DFT results

formula; symmetry; system; method; remark; theoretical electronic band gap [eV]; expt.
NaLaHf2O6; Amm2; -; HSE06@PBE; -; 5.63; -
InSb; -; uniaxial [001] strain of +0.5%; DFT (PBE); -; 0.00; unstrained InSb (sphalerite, F-43m): band gap 0.18 eV (at Γ)
VMoN2; P3m1, #156; (0001)-plane biaxial strain: -1.5%; r2SCAN meta-GGA; -; 0.00; -
Ga4TeSe2S; R3m; -; DFT-LDA; -; 0.56; -
WTaSTe3; P3m1, #156; at 2 gigapascals; LDA+SOC; -; 0.00; -
FeSb; P63/mmc, #194; ferromagnetic (0001) planes stacked antiferromagnetically; DFT (PBE); -; 0.00; -
Mo3ReS4Se4; P3m1, #156; -; r2SCAN meta-GGA; -; 0.00; -
TeSe; P4/mmm; -2.25% uniaxial strain along [110], other dimensions held; LDA (VWN); -; 0.00; unstrained Se0.5Te0.5 (alloy, P3121): optical gap 0.75 eV (approximate, nominal composition, optical absorption)
Ti2HfCN2; Imm2, #44; uniaxial [100] strain of +1%; r2SCAN meta-GGA; -; 0.00; -
Na3BN2; P21/c, #14; -; AM05; -; 1.83; -
MgGeSn4O6; P4mm, #99; at 6 gigapascals; DFT-LDA; doubtful: the gap is so narrow that the bands may be crossed or inverted; 0.07; -
MgZnSSe; Pmm2, #25; -; r²SCANh; -; 3.14; -
WNbO4; Cmmm, #65; lattice parameters set to WTiO4 values; r2SCAN meta-GGA; -; 0.00; -
Pb4GeSn3; P2; -1% uniaxial strain along [001]; LAK; -; 0.00; -
Nb2SeS; P-6m2; -; PBEsol+SOC; -; 0.00; -
BaCl2; P-3m1, #164; -; HSE06@PBE; -; 6.32; -